Simulation summary

r2SCAN+U predicts that Cs₃Co₄O₈ (P4̄) has a largest atomic moment of 2.91 μB, a magnetisation of 0.04 T and a lead of parallel spins over the best other order of -379 meV per magnetic atom.
DFT (r2SCAN) predicts that VPtBe (P6₃/mmc) (spin-unpolarized) has a shear modulus of 66 GPa and a Young's modulus of 180 GPa.
r2SCAN+rVV10 predicts that NaTl2BiF6 (Fm-3m) has a computed least direct gap of 4.05 eV.
DFT (r2SCAN) gives LiSrScF₆ (P2₁/c) a density of 3.46 g/cm³, an energy above competing phases of 24 meV/atom and a cohesive energy of 5.41 eV/atom.